Calculated properties

GFN1-xTB (tight binding) predicts that Nb2MoWSe8 [Pm] (-2% biaxial strain in the (001) plane) (remark: doubtful: it relaxed to a cell whose proportions differ from the given one's by over 8%) has a DOS near EF (about ±0.4 eV) of 0.631 states/eV per atom, a strain energy of 6.636 meV per atom and an avg. in-plane stress (+ = tension) of -3.038 GPa.
PET-OMat-S (machine-learned potential) gives Co4Pd4PtRu4 [I4/m] a bulk elastic modulus of 186 GPa.